DFT results

* reaction Ru(C2H5)Cp(CO)2* + O* → Ru(CH3CH)Cp(CO)2* + OH* on Ru(0001) precovered with 7.5 O per nm², 1.59 nm² cell: r2SCAN+rVV10//rev-vdW-DF2 (remark: the same calculation in rev-vdW-DF2 missed its lab check on clean surfaces' barriers; the clean surface's cell may differ in width) ΔΔE_TS (covered − clean, each vs. gas phase) 1.68 eV
* β-Si3N4(0001) with 6.0 × 10¹⁴ cm⁻² OH and 6.0 × 10¹⁴ cm⁻² NH, reaction O-H* + Hf(NMe2)4 → O-Hf(NMe2)3* + HNMe2 (Hf(NMe2)4 = tetrakis(dimethylamido)hafnium) at a full inhibitor layer of (dimethylamino)trimethylsilane (bound by SiMe3(NMe2) + H* → SiC3H9* + C2H7N; 2.0 per nm²), less one molecule per cell,, 1.50 nm² cell, gas at 10 Pa: transition-state theory on ωB97M-V//r2SCAN+rVV10 (remark: not checked against measurements; from a constrained structure, not a true saddle; the slab has a lower form; with estimated vibrations) Arrhenius parameter E_a for the rate constant from the adsorbed state at 250 °C 0.18 eV, log10 k_fwd (k_fwd in s⁻¹, adsorbed reactant) at 250 °C 11.4, log10 of the reverse rate constant in s⁻¹ at 250 °C 2.8, log10 of the fraction of impinging molecules that react at 250 °C 0.0
* oxygen vacancy in amorphous In–Ga–Zn–O (In:Ga:Zn = 2:1:2), 161-atom sample no. 1: DFT (r2SCAN) (remark: a learned potential made the glass; not checked against measurements; corrected for the glass's own relaxation) migration energy for long-range transport measured from the global-minimum site, charge state +2 1.19 eV
* underdense amorphous InGaZnO4 of density 5.24 g/cm³, Ga atom (bonded to 5 O at 1.84 to 2.21 Å), defect-free, quenched sample 1: r2SCAN with semicore states (remark: such values missed their lab check; a learned potential made the glass) ⁷¹Ga quadrupole coupling constant (C_Q) -18.9 MHz